First-principles data

| Formula | Symmetry | Method | E_form [eV per atom] | measured |
|---|---|---|---|---|
| cadmoselite (CdSe) | - | DFT (r2SCAN) | -0.8 | formation enthalpy -144.8 kJ/mol |
| CePO4 | P21/c | LAK | -3.3 | formation enthalpy -1939 kJ/mol (monoclinic) |
| rhombohedral Tl₂O | R3̄m | revTPSS | -0.5 | formation enthalpy -178.7 kJ/mol (298 K) |
| tetragonal CeB₄ | P4/mbm | BEEF-vdW, with its ensemble's spread | -0.6 | - |